First-principles data

Crystal; Symmetry; System; Method; Result; expt.
Heusler AlPd2Hf; Fm-3m, no. 225; under 16 GPa pressure; LDA; lowest optical phonon at the zone centre (negative if imaginary) 108.8 cm⁻¹; -
h-ScN; -; -; PBEsol; "density 3.729 g/cm³; mean distance to the nearest neighbour 2.131 Å; mean distance from Sc to its 4 nearest neighbours 2.155 Å"; ScN (cubic, Fm-3m): density 4.21 g/cm³ (theoretical (fully dense) density)